Within hybrid DFT (HSE06), Sn2Zn3O7 in Cmc21 is found to have a theoretical largest spacing between adjacent energy levels near the Fermi level of 3.015 eV and a theoretical energy gap between occupied and unoccupied states of 3.015 eV.

A neutral sulfur antisite on the selenium site (S_Se) in Pb4S3Se in Pmmm (calculated in a cell of 32 atoms) was studied in GW (G0W0@r2SCAN), where its theoretical largest spacing between adjacent energy levels near the Fermi level equals 0.687 eV and its theoretical energy gap between occupied and unoccupied states equals 0.687 eV.

Indium substituting for zinc (In_Zn) in ZnMg2O3 in P42/mmc (1-in-4 replacement) was studied in rVV10, where its theoretical largest spacing between adjacent energy levels near the Fermi level equals 1.576 eV and its theoretical energy gap between occupied and unoccupied states equals 0.000 eV.

Within hybrid DFT (HSE06), a neutral At vacancy in Tl3OAt in P63/mmc (30-atom cell) is found to have a theoretical largest spacing between adjacent energy levels near the Fermi level of 1.530 eV and a highest spin magnetic moment among all atomic sites of 0.021 Bohr magnetons.

ZrI4 in C2/c was studied in HISS, where its theoretical largest spacing between adjacent energy levels near the Fermi level equals 2.939 eV and its theoretical energy gap between occupied and unoccupied states equals 2.939 eV.

Within hybrid DFT (HSE06), N substituting for S (site 3 of 5) in Rb4In2S5 in P-1 (10% N) is found to have a theoretical largest spacing between adjacent energy levels near the Fermi level of 2.268 eV, a theoretical energy gap between occupied and unoccupied states of 2.268 eV, a net μ_spin per cell of 1 Bohr magnetons and a highest spin magnetic moment among all atomic sites of 0.782 Bohr magnetons.

In experiments on undoped TiZn2O4 (cubic inverse spinel, Fd-3m), the optical gap is 3.44 eV (direct Tauc plot, phase assigned within multiphase powder, diffuse reflectance Tauc plot). Within SCAN+rVV10, vanadium substituting for titanium in ordered inverse spinel TiZn2O4 (1-in-4 replacement) is found to have a theoretical largest spacing between adjacent energy levels near the Fermi level of 1.113 eV and a theoretical energy gap between occupied and unoccupied states of 0.958 eV.

A neutral potassium monovacancy (V_K) in KRb3H4 in Pm-3m (calculated in a cell of 32 atoms) was studied in DD-r2SCANH, where its theoretical largest spacing between adjacent energy levels near the Fermi level equals 4.583 eV, its theoretical energy gap between occupied and unoccupied states equals 0.000 eV and its highest spin magnetic moment among all atomic sites equals 0.061 Bohr magnetons.

Aluminum substituting for lead (Al_Pb) (8-fold site) in Pb2Cd2RbCs3 in Pm (1-in-8 replacement) was studied in hybrid DFT (HSE06), where its theoretical largest spacing between adjacent energy levels near the Fermi level equals 0.567 eV, its theoretical energy gap between occupied and unoccupied states equals 0.567 eV, its net μ_spin per cell equals 1 Bohr magnetons and its highest spin magnetic moment among all atomic sites equals 0.078 Bohr magnetons.

Arsenic substituting for tellurium (As_Te) (site 1 of 3) in Hg2Cd2STe3 in Cm (with 8.33% arsenic) was studied in hybrid DFT (HSE06), where its theoretical largest spacing between adjacent energy levels near the Fermi level equals 0.218 eV and its theoretical energy gap between occupied and unoccupied states equals 0.000 eV.

Arsenic substituting for tellurium (As_Te) in SnGa4Sb2Te in I-42m (1-in-4 replacement) was studied in hybrid DFT (HSE06), where its theoretical largest spacing between adjacent energy levels near the Fermi level equals 0.644 eV and its theoretical energy gap between occupied and unoccupied states equals 0.000 eV.

Within SCAN, a neutral oxygen monovacancy (V_O) (next to 1 Li) in Mo3YLiO8 in P3m1 (calculated in a cell of 26 atoms) is found to have a theoretical largest spacing between adjacent energy levels near the Fermi level of 0.940 eV and a theoretical energy gap between occupied and unoccupied states of 0.940 eV.